DFT results

Task: estimate the DFT-r2SCAN result for the (001) face of VCr [Imma, orthorhombic] (t_film = 8.3 Å).
Answer: DOS near EF (about ±0.2 eV) 0.919 states/eV per atom

Task: estimate the DFT-r2SCAN result for the (110) face of PtNi₂CuAl₄ [P4mm, tetragonal] (t_film = 6.2 Å) (remark: doubtful).
Answer: DOS near EF (about ±0.2 eV) 0.459 states/eV per atom

Task: estimate the DFT (LDA) result for the (010) face of PtPd₅GeSi₂ [Amm2, orthorhombic] (t_film = 22.3 Å).
Answer: DOS near EF (about ±0.2 eV) 0.218 states/eV per atom

Task: estimate the DFT-HSE06 result for the (110) face of MnP-type ZrTe [Pnma, orthorhombic] (t_film = 5.0 Å).
Answer: DOS near EF (about ±0.2 eV) 0.619 states/eV per atom

Q: What does DFT-PBEsol give for a (101̄1) slab of Zr₃O₂ (about 12 Å thick, with tin in place of the outermost zirconium)?
A: The DOS near EF (about ±0.2 eV) is 0.316 states/eV per atom.

Task: estimate the DFT-PBEsol result for the (110) surface of ZrAgZn2 [Fm-3m] (9.0 Å film).
Answer: DOS near EF (about ±0.2 eV) 0.494 states/eV per atom

Q: What does r2SCAN+SOC give for the (101) face of Pt₄Sn [I4/m, tetragonal] (t_film = 10.2 Å)?
A: The DOS near EF (about ±0.2 eV) is 0.793 states/eV per atom.

Q: What does DFT-PBEsol give for the (0001) face of TaPd₃ [P6₃/mmc, hexagonal] (t_film = 11.5 Å)?
A: The DOS near EF (about ±0.2 eV) is 0.560 states/eV per atom.